Calculated properties

Within DFT-r2SCAN, the recoil ejection of AlF from the surface of F/Al(100) at a coverage of 12.6 atoms/nm² (kick along the outward normal to the group AlF as a whole with ligands that it shared with its neighbours, which has 5 Al-F, 2 Al-Al and 1 F-Al bonds to the surface and whose Al lies 1.16 Å below the highest atom, 1.27 nm² cell at 0 K) is found to have an avg. Bader charge (bonded Al neighbors, pre-kick) of 1.86 e and an avg. Bader charge (bonded F neighbors, pre-kick) of -0.89 e.